wurtzite GaN (P63mc), vacancy of N, net spin 1 μB at charge +2 and 0 μB at charge +1; r²SCAN (remark: one charge is never the lowest (negative U); one charge would lose its carrier to a band; such barriers missed their lab check, and real ones can be far lower); classical barrier to hole trapping by the defect in charge state +1, from configuration-coordinate curves: 0.27 eV